First-principles data

[r²SCAN+rVV10] bare β-Si3N4(0001), surface Si atom (bonded to 3 N, and to O of the adsorbate; 0.3 Å below the adsorbate-free surface's top heavy atom) beside the adsorbed product of the step AlMe2(OiPr) → AlMe(OiPr)* + Me*, coverage 0.67 per nm² (remark: the surface is metastable, as it has a lower form; the product may have lower forms): d_min(Si–N) = 1.62 angstrom, length of the longest silicon–nitrogen bond = 1.82 angstrom, substrate–adsorbate bond distance d(Si–O) = 1.70 angstrom